ωB97X-D3(BJ) gives gaseous AlMeCl (name: chloro(methyl)aluminium) an aluminum–carbon distance of 1.962 Å, an aluminum–chlorine distance of 2.119 Å and a θ_C-Al-Cl of 115 °.
r2SCAN-D4//ωB97X-D3(BJ) gives the gas-phase dissociation RhCp(CNMe) → Rh(CNMe) + Cp (CNMe: methyl isocyanide) (remark: not checked against measurements; a ground state's spin is unsure) a BDE at 0 K of 3.06 eV.